Calculated properties

With r2SCAN ΔSCF on r2SCAN+rVV10 geometries, we obtain for a surface Zr atom (bonded to 7 O; 1.5 Å below the adsorbate-free surface's top heavy atom) beside reacted benzotriazole (split into C6H4N3 (on Zr) and H (on O)) on monoclinic ZrO2(-111) hydroxylated to 4.5 bridged OH groups/nm² (surface coverage 0.75 nm⁻²) (remark: its lab check passed, but had no case like this; other products may be lower; less sure for a transition metal in a compound) a zirconium 3d5/2 core-electron binding energy shift (ΔCEBE) from the same level in the substrate of -0.24 eV, an initial-state contribution to the substrate-referenced zirconium 3d5/2 binding-energy shift of -0.36 eV and a final-state contribution to the Zr 3d5/2 core-level shift relative to the substrate peak of 0.12 eV.